At the HSE06 level, Co incorporated on the Hf sublattice (CoHf) in monoclinic HfO2 (charge 0, spin 5/2, about C1 symmetry, nucleus: O with 2 Hf at 2.01 to 2.02 Å and 1 Co at 2.06 Å, 2.06 Å from the atom with the most spin) (remark: a lower, rearranged state exists) shows an atomic p spin population ρp (PAW sphere) of 0.111 electrons.